Simulation summary

With r²SCAN+U, we obtain for Ba2BiCoO5 (I4/mmm) a computed least direct gap of 0.20 eV.
With DFT (r2SCAN), we obtain for CuSc3O6 (Ibca) a computed least direct gap of 1.03 eV.